Computed values

Ge incorporated on the P sublattice in ZnSiPAs (space group I212121) (substituted fraction x = 1/8) was studied in DFT-PBEsol, where its calculated widest DOS gap near the Fermi level EF equals 0.742 eV and its calculated E_LUMO − E_HOMO equals 0.000 eV.